Formula	Space group	System	Functional	Remark	Work function [eV]
(0001) MnFe$_{4}$ surface	R$\bar{3}$m, rhombohedral	thickness t = 8.0 Å	PBEsol	-	4.21
Nb2Co3Zn2	R-3m	(0001) surface, 12.6 Å film	r²SCAN+rVV10	-	4.74
(010) ZrIr$_{6}$Al$_{5}$ surface	Cmmm, orthorhombic	thickness t = 18.8 Å	PBEsol	-	5.07
CaScSe2	R-3m	(10-10) surface, 4.5 Å film	r2SCAN	-	2.96
(100) PdAgF$_{4}$ surface	C2/m, monoclinic	thickness t = 3.6 Å	PBEsol	-	6.27
(11$\bar{2}$0) La$_{6}$RhCo surface	R$\bar{3}$, rhombohedral	thickness t = 10.1 Å	r2SCAN	-	2.50
(001) SrPtIn surface	P2$_{1}$3, cubic	thickness t = 14.0 Å	PBEsol	-	3.66
In5As2Sb3	R-3m	(11-20) surface, 4.1 Å film	LDA	-	4.58
(101) MoPt$_{5}$Cu$_{4}$ surface	P4/mmm, tetragonal	thickness t = 5.4 Å	HSE06	-	5.01
(110) W$_{2}$MoGe$_{2}$Si$_{4}$ surface	I4mm, tetragonal	thickness t = 9.1 Å	PBEsol	-	4.38
Mg4La2PtAg	Amm2	(110) surface, 3.9 Å film	r²SCAN+D3(BJ)	-	2.86
(110) CV$_{2}$ surface	Pbcn, orthorhombic	thickness t = 10.6 Å	HSEsol	-	2.98
(101) Ba$_{3}$Mg$_{2}$ surface	P4/mmm, tetragonal	thickness t = 8.4 Å	HSE03	-	2.63
Ni$_{3}$GeSi$_{2}$	-	slab model of the (001) surface, t$_{film}$ ≈ 8 Å, surface ∥ parent {101}_tet, Pt replacing the outermost Ni	LDA	-	5.25
RuPt$_{3}$	-	slab model of the (110) surface, around 10 Å thick, {100} surface in the parent cubic setting, substitutional Au on the outermost Pt sites	r2SCAN	doubtful	5.18
(11$\bar{2}$0) GeC surface	P$\bar{6}$m2, hexagonal	thickness t = 8.0 Å	SG4	-	4.70
(100) Pd$_{3}$Te$_{2}$ surface	Cmcm, orthorhombic	thickness t = 5.8 Å	PBEsol	-	4.62
(11$\bar{2}$0) Co$_{4}$PdNi surface	P$\bar{6}$m2, hexagonal	thickness t = 7.6 Å	PBEsol	-	4.59
(100) LaRuPdSi$_{2}$ surface	I$\bar{4}$m2, tetragonal	thickness t = 12.3 Å	MGGAC	-	4.07
(110) Rh$_{3}$Cu$_{7}$ surface	C2/m, monoclinic	thickness t = 3.5 Å	r2SCAN	-	4.78
IrCo4Al5	Cmmm	(100) surface, 8.1 Å film	PBEsol	-	4.98
Nb$_{2}$CSe$_{2}$	R$\bar{3}$m, rhombohedral	atomically thin sheet, number of layers: 2	rVV10	doubtful: the differences between the cells may be largely numerical noise or rounding	5.18
NiCu2Al2	-	(0001) film, about 10 Å thick (on the ordered crystal's own axes)	HSE12s	-	4.28
CaAuInGa	C2/m	(100) surface, 10.4 Å film	PBEsol	-	3.20